Computed values

| Crystal | Symmetry | Theory | Calculated band gap [eV] |
|---|---|---|---|
| Si3AsN3 | P63mc, hexagonal | HSE06 | 2.92 |
| MgWRuOs | F-43m, cubic | r²SCAN | 0.00 |
| MgZnPN3 | Cc, monoclinic | HSE06 | 4.64 |
| Ba12Lu22AgScO48 | Pm, monoclinic | HSE06 | 1.55 |
| Cu2SiSe3 | Cc, monoclinic | HSE06 | 1.50 |
| FeSbSe | P21/c, monoclinic | HSE06 | 1.18 |
| In2Ga3AlAs6 | Pmn21 | r²SCAN+rVV10 | 0.86 |
| Be13C5N2 | P4/mmm, tetragonal | HSE06 | 2.39 |
| Cu18MnIn9Ga7HfO36 | P3m1, trigonal | HSE06 | 1.94 |
| BaCaSi | Pnma, orthorhombic | HSE06 | 0.67 |
| Ni8Ir15Au4 | C2/m, monoclinic | r²SCAN | 0.00 |
| Cs2CaH2F2 | I4/mmm | r²SCAN+rVV10 | 3.87 |
| TiNiSi-type LaPtSn | Pnma, orthorhombic | HSE06 | 0.00 |
| Ba4Ti3O10 | Cmce, orthorhombic | HSE06 | 4.23 |
| Lu4Zr3O12 | P-1, triclinic | HSE06 | 5.83 |
| Ir2Cu3Ge2 | Ibam, orthorhombic | r²SCAN | 0.00 |
| Cu6Ge5O14(CO4) | P1, triclinic | r²SCANh | 3.21 |
| NaLaTi2O6 | R3, rhombohedral | DD-RSH-CAM with spin-orbit coupling | 4.74 |
| Ti2GeO6 | Ibam, orthorhombic | HSE06 | 5.62 |
| half-Heusler HfCoSb | F-43m, cubic | HSE06 | 1.50 |
| Li2HgSiTe2S2 | C2, monoclinic | HSE06 | 1.98 |
| CuInSiS4 | I-4, tetragonal | HSE06 | 2.72 |
| CaY2Te4 | R-3m, rhombohedral | G0W0 with spin-orbit coupling | 2.04 |
| Hf2As4O13 | P21, monoclinic | HSE06 | 4.54 |